{"formula": "MgZnHg2Te4", "sg": "I-42m", "xc": "optB88-vdW", "average electron effective mass [m_0]": 0.04}
{"formula": "Co₂Rh₅Pt", "sg": "No. 139", "xc": "MS-PBEl", "remark": "doubtful: it includes the strain energy of another functional's geometry", "formation enthalpy [eV atom⁻¹]": -0.02}
{"formula": "Na₄TeO₅", "sg": "No. 79", "case": "(110) biaxial strain, ε = -0.5%", "xc": "HLE16", "calculated bandgap [eV]": 2.49}
{"formula": "MgCu₂WN₄", "sg": "No. 121", "case": "+3% [100] uniaxial strain", "xc": "DFT (PBEsol)", "density of states within about 0.2 eV of the Fermi energy [states/eV per atom]": 0.715, "E_strain [meV atom⁻¹]": 2.742, "longitudinal stress in uniaxial tension (+) or compression (−) [GPa]": 2.497}